With r²SCAN, we obtain for the Al4AsPSb2 (010) surface [Cm] (6.2 Å thick) an electron affinity of 5.0 eV.
Calculations on a two-dimensional structure of CdI2-type S2Si (2L) with LDA yield an electron affinity of 5.3 eV.
Calculations on a sheet of YFBr2 [Immm] (2 layers) with HSE06+D3 yield an electron affinity of 3.3 eV.
With HISS, we obtain for the tetragonal Ag2CdI4 (101) surface [I-42m] (11.3 Å thick) an electron affinity of 3.4 eV.